compound; case; functional; remark; reactant Ead (negative for exothermic adsorption) [eV]
α-cristobalite SiO2(101) with 4.9 single silanols per nm²; "reaction O-AlEt(OH)* + H2O → O-Al(OH)2* + C2H6 (co-reactant's ligand exchange; following O-H* + AlEt3 → O-AlEt2* + C2H6 and then O-AlEt2* + H2O → O-AlEt(OH)* + C2H6; the grafted Al is bonded to one O and one OH of the surface), 1.63 nm² cell"; HSE06-D3(BJ)//r2SCAN+rVV10 with a ωB97M-V cluster correction; "not checked against measurements; includes a rearrangement of the surface"; -1.06